Calculated properties

| Crystal | Method | Remark | Result |
|---|---|---|---|
| Si26As22Ge8Se44 glass | r2SCAN+rVV10 | a learned potential made the glass | mass density (ρ) 3.752 g/cm^3; Young's modulus (Y) 20.925 GPa; average CN 2.890; mean bond length 2.364 Å; formation energy relative to the pure elements -0.208 eV atom⁻¹ |
| 73SiO2-27MgO glass (mol%) | r2SCAN+rVV10 | a learned potential made the glass | mass density (ρ) 2.399 g/cm^3; Young's modulus (Y) 69.993 GPa; mean coordination of the cations 4.104; mean bond length 1.733 Å; formation energy relative to the pure elements -2.964 eV atom⁻¹ |
| 94SiO2-6TiO2 glass (mol%) | r2SCAN+rVV10 | a learned potential made the glass | mass density (ρ) 2.258 g/cm^3; Young's modulus (Y) 66.042 GPa; mean coordination of the cations 4.030; mean bond length 1.633 Å; formation energy relative to the pure elements -2.986 eV atom⁻¹ |
| amorphous Hf85Ti15 oxide | r2SCAN+rVV10 | a learned potential made the glass | mass density (ρ) 8.782 g/cm^3; Young's modulus (Y) 154.048 GPa; mean coordination of the cations 6.374; mean bond length 2.086 Å; formation energy relative to the pure elements -3.675 eV atom⁻¹ |
| Ge35As30S35 glass | r2SCAN+rVV10 | a learned potential made the glass | mass density (ρ) 3.99 g/cm^3 |
| glassy Co60P20Zr15Si5 | r2SCAN | a learned potential made the glass | mass density (ρ) 7.51 g/cm^3 |
| Si0.54La0.38Sc0.08O1.244N0.351 glass | a learned potential | - | mass density (ρ) 4.377 g/cm^3; number of atoms per unit volume 70.987 atoms/nm³; average cation CN 5.385 |
| 48.1Al2O3-28.1HfO2-23.7TiO2 glass (mol%) | r2SCAN+rVV10 | a learned potential made the glass | mass density (ρ) 4.81 g/cm^3 |